{"formula": "C7H13NO8", "sg": "P21", "xc": "r2SCAN+rVV10", "C 2p orbital occupancy per atom": 2.4, "barycentre of the filled part of the C 2p band referenced to the valence band edge Ev [eV]": -5.38, "H 1s orbital occupancy per atom": 0.6, "barycentre of the filled part of the H 1s band referenced to the valence band edge Ev [eV]": -6.04, "O 2p orbital occupancy per atom": 4.7, "barycentre of the filled part of the O 2p band referenced to the valence band edge Ev [eV]": -3.56}
{"formula": "C34H32N4O8Zn2", "sg": "P-1", "xc": "r2SCAN+rVV10", "single-crystal elastic constant C44 [GPa]": 2.8, "single-crystal elastic constant C55 [GPa]": 13.4, "single-crystal elastic constant C66 [GPa]": 11.3, "single-crystal elastic constant C14 [GPa]": 0.5, "single-crystal elastic constant C15 [GPa]": 6.9, "single-crystal elastic constant C16 [GPa]": 3.0}
{"formula": "YMn2C2", "sg": "Fddd", "xc": "r²SCAN", "unscreened free-carrier plasma energy ħω_p [eV]": 2.06, "lowest of the three principal unscreened plasma energies [eV]": 1.92, "lowest plasmon energy ħω_pl [eV]": 11.47, "solar absorptance of an opaque sample [%]": 50, "T_vis of a 10 nm film [%]": 31, "energy width ΔE of the hyperbolic window [eV]": 0.00}
{"formula": "C12H21NO", "sg": "P21", "xc": "r2SCAN+rVV10", "electron m* (∥ b) [mₑ]": 1.6, "electron effective mass at 2° from the a axis [mₑ]": 2.6, "electron effective mass me* at 2° from the (001) normal [mₑ]": 29}
{"formula": "La4Zr3O12", "sg": "P1", "xc": "r²SCAN", "bulk modulus divided by modulus of rigidity": 2.07, "longitudinal wave velocity [km/s]": 5.47, "shear wave velocity [km/s]": 2.97, "Debye sound velocity vD [km/s]": 3.31, "ΘD [K]": 402, "minimum lattice contribution to the thermal conductivity [W/m-K]": 1.1}
{"formula": "Hf2TiZn", "sg": "P4/mmm", "xc": "r²SCAN", "remark": "metallic, and in good metals electrons carry most of the heat", "bulk modulus divided by modulus of rigidity": 2.95, "longitudinal wave velocity [km/s]": 3.98, "shear wave velocity [km/s]": 1.92, "Debye sound velocity vD [km/s]": 2.16, "ΘD [K]": 241, "minimum lattice contribution to the thermal conductivity [W/m-K]": 0.61}
{"formula": "ZrNbMn2", "sg": "I4/mmm", "xc": "r²SCAN", "magnetic moment per atom [μB per atom]": 0.00}
{"formula": "Ca3Mg2Au2P4", "sg": "P-3m1", "xc": "r²SCAN", "Ca 3d contribution to N(EF) in states per eV per Ca atom": 0.007, "Au 5d contribution to N(EF) in states per eV per Au atom": 0.010, "P 3p contribution to N(EF) in states per eV per P atom": 0.015}
{"formula": "RaSnTeO6", "sg": "P312", "xc": "r²SCAN", "average net Bader charge per Ra atom [e]": 1.75, "average net Bader charge per Sn atom [e]": 2.56, "average net Bader charge per Te atom [e]": 3.39, "average net Bader charge per O atom [e]": -1.28}
{"formula": "SrNiGeSi2", "sg": "I4mm", "xc": "r²SCAN", "D(EF) [per eV per atom]": 0.32}
{"formula": "Ba2Pt4InSb3", "sg": "P-4m2", "xc": "r²SCAN", "In 5p orbital occupancy per atom": 2.2, "Sb 5s orbital occupancy per atom": 1.7, "mean energy of the filled antimony 5s states measured from the Fermi level [eV]": -9.91, "Sb 5p orbital occupancy per atom": 3.6, "mean energy of the filled antimony 5p states measured from the Fermi level [eV]": -3.71}
{"formula": "MnNi2Pt8", "sg": "C2/m", "xc": "r²SCAN", "volume magnetization μ0M [T]": 0.61, "spin polarization P at the Fermi energy [%]": -15}
{"formula": "Ba3InBi3", "sg": "Pnma", "xc": "r2SCAN+rVV10", "volume [Å³ per atom]": 40.7}
{"formula": "orthorhombic perovskite PrRuO3", "xc": "r²SCAN", "effective mass of electrons [mₑ]": 2.70}
{"formula": "Na3TiF6", "sg": "P21/c", "xc": "r2SCAN+U", "magnetic moment per atom [μB per atom]": 0.10}
{"formula": "CaYZn", "sg": "I4mm", "xc": "r²SCAN", "shortest Y–Zn bond length [Å]": 3.02, "shortest Ca–Zn bond length [Å]": 3.19}
{"formula": "K2Cr2HAsO10", "sg": "P3221", "xc": "HSE06", "theoretical smallest direct gap [eV]": 4.39, "bandgap calculated with spin–orbit coupling (SOC) [eV]": 4.39}
{"formula": "LaMg2Ge", "sg": "P4/mmm", "xc": "r²SCAN", "volume-normalised absorption cross-section of a small spherical particle in water over 400–700 nm [μm²/μm³]": 19, "volume-normalised absorption cross-section of a small spherical particle in water over 700–1350 nm [μm²/μm³]": 5.7}
{"formula": "IrBiAs", "sg": "P21/c", "xc": "r²SCAN", "Vzz at the Bi nucleus [×10²¹ V/m²]": 26.2, "Bi quadrupolar asymmetry parameter ηQ": 0.82, "size of the Bi NMR quadrupolar coupling CQ [MHz]": 267, "highest Bi NQR frequency [MHz]": 41.9, "Vzz at the As nucleus [×10²¹ V/m²]": -10.0, "As quadrupolar asymmetry parameter ηQ": 0.47}
{"formula": "SrCa2Pt2", "sg": "P4/mbm", "xc": "r²SCAN", "optical dielectric constant (real part, 633 nm)": -0.55, "ε2 at 633 nm": 17}
{"formula": "TlOBr", "sg": "Pmmn", "xc": "r2SCAN+rVV10", "Vzz at the O nucleus [×10²¹ V/m²]": 4.96, "O quadrupolar asymmetry parameter ηQ": 0.11, "size of the O NMR quadrupolar coupling CQ [MHz]": 3.07, "highest O NQR frequency [MHz]": 0.920}
{"formula": "PdPt6Sb2", "sg": "Immm", "xc": "r²SCAN", "formation enthalpy [eV/atom]": -0.14}
{"formula": "Cu2ZnO4", "sg": "I41/a", "xc": "r²SCAN", "formation enthalpy [eV/atom]": -0.86}
{"formula": "SrRu(PO4)2", "sg": "C2/m", "xc": "r²SCAN", "ΔE to next VB (same spin) [eV]": 0.52}
{"formula": "ZrMnCoP2", "sg": "I-4m2", "xc": "r²SCAN", "remark": "metallic, and in good metals electrons carry most of the heat", "bulk modulus divided by modulus of rigidity": 1.75, "longitudinal wave velocity [km/s]": 7.35, "shear wave velocity [km/s]": 4.19, "Debye sound velocity vD [km/s]": 4.66, "ΘD [K]": 593, "minimum lattice contribution to the thermal conductivity [W/m-K]": 1.6}
{"formula": "Hf2TiNi4Si4", "sg": "Immm", "xc": "r²SCAN", "modulus of elasticity in shear [GPa]": 118, "modulus of elasticity [GPa]": 292, "lateral contraction ratio ν": 0.24, "ρ [g cm⁻³]": 8.37, "bulk modulus −V(∂P/∂V) [GPa]": 186, "AU": 0.07}
{"formula": "V7Ru", "sg": "Im-3m", "xc": "r²SCAN", "V 3d contribution to N(EF) in states per eV per V atom": 1.20, "Ru 4d contribution to N(EF) in states per eV per Ru atom": 0.37}
{"formula": "Pd2Au3Zn", "sg": "P-1", "xc": "r²SCAN", "average Bader volume of Pd [Å³]": 15.8, "average Bader volume of Au [Å³]": 17.7, "average Bader volume of Zn [Å³]": 11.3}
{"formula": "ordered SnTe0.5S1.5", "sg": "C2/m", "xc": "r2SCAN+rVV10", "b-axis hole mass mh,b [mₑ]": 0.31, "mh* at 6° from [10−1] [mₑ]": 0.83, "mh* at 18° from [101] [mₑ]": 4.3}
{"formula": "Bi4I", "sg": "C2/m", "xc": "r2SCAN+rVV10", "Bi 6s orbital occupancy per atom": 1.9, "mean energy of the filled bismuth 6s states measured from the Fermi level [eV]": -10.42, "Bi 6p orbital occupancy per atom": 3.0, "mean energy of the filled bismuth 6p states measured from the Fermi level [eV]": -2.22, "I 5p orbital occupancy per atom": 5.3, "mean energy of the filled iodine 5p states measured from the Fermi level [eV]": -2.52}
{"formula": "monoclinic LaCu6", "xc": "r²SCAN", "average Bader volume of La [Å³]": 20.0, "average Bader volume of Cu [Å³]": 14.1}
{"formula": "Sr3MgGe2O8", "sg": "P-3m1", "xc": "r²SCAN", "shortest Ge–O bond length [Å]": 1.71, "shortest Mg–O bond length [Å]": 2.07, "shortest Sr–O bond length [Å]": 2.29}